Simulation summary

hydroxyl-terminated hexagonal La2O3(0001) with a surface OH density of 10.0 nm⁻², surface O atom (bonded to 2 La, and to Hf of the adsorbate; 0.3 Å below the adsorbate-free surface's top heavy atom) beside the adsorbed product of the step O-H* + Hf(NMe2)4 → O-Hf(NMe2)3* + HNMe2, 0.83 nm⁻² coverage by r2SCAN ΔSCF on r2SCAN+rVV10 geometries (remark: its lab check passed, but had no case like this; one of several forms of this termination; the surface is metastable, as it has a lower form; the substrate's O line converged slowly; the product may have lower forms; a little less sure, as it converged slowly) => O 1s BE shift from the substrate signal 0.25 eV, final-state contribution to the O 1s core-level shift relative to the substrate peak 0.28 eV
bare TiN(100), surface Ti atom (bonded to 5 N, and to O of the adsorbate; 0.1 Å below the adsorbate-free surface's top heavy atom) beside intact adsorbed EtCOOH, coverage 0.86 per nm² by RPBE ΔSCF on r2SCAN+rVV10 geometries (remark: its lab check passed, but had no case like this; at best metastable, as a reacted form is lower) => Ti 2p3/2 BE shift from the substrate signal 0.15 eV
beta-Si3N4 (0001) with 6.0 OH and 6.0 NH groups per nm², reaction OH* + AcOH → OAc* + H2O (AcOH = acetic acid), surface cell area 1.50 nm² by r2SCAN+rVV10 (remark: the slab has a lower form) => net Bader charge of the reacting Si atom at the TS 3.23 e, net Bader charge of the reacting H atom at the TS 0.64 e
model 3 of a 4H-SiC slab with SiO2-covered polar surfaces, O atom (bonded to 2 Si at 1.65 to 1.67 Å with an angle of 136°; 1.0 Å into the amorphous SiO2 from the interface at the Si face (0001) of 4H-SiC) in a stack by HSE06 (remark: one small model of the interface) => ground-state intrinsic atomic orbital charge q_IAO of O -0.90 e
silicon, point defect Cd(Si), charge -1, spin 1/2, about Cs symmetry, nucleus: Si with 4 Si at 2.35 to 2.36 Å, 6.07 Å from the atom with the most spin, mean of 2 alike by r2SCAN on HSE06 geometries (remark: sensitive to the k-mesh) => net unpaired spin inside the atomic Voronoi polyhedron 0.026 electrons
SiMe3(OEt) adsorbed on bare Mo(110), coverage 0.89 per nm², intact by vdW-DF2 (remark: the same calculation in r2SCAN+rVV10 missed its lab check) => binding energy to the surface (negative if bound) -0.59 eV
surface reaction SiH2CH2CHCH2_ads → CH2CHCH2_ads + SiH2_ads at the Co/Si-terminated (110) surface of CoSi2 by r2SCAN+rVV10//rev-vdW-DF2 (remark: the same calculation in rev-vdW-DF2 missed its lab check; the barrier may be too low, as DFT didn't follow the whole path; a much lower path may exist) => activation energy (Ea) relative to the adsorbed reactant state 1.15 eV
gas-phase reaction MoCl4(thf)2 → MoCl3(thf)2 + Cl, thf: tetrahydrofuran by a collision-limit estimate on ωB97M(2)//PBE0-D3(BJ) (remark: not checked against measurements) => log10(k∞,max/s⁻¹) at 200 °C -14.3, log10(k∞,max/s⁻¹) at 300 °C -8.7, log10(k∞,max/s⁻¹) at 400 °C -4.9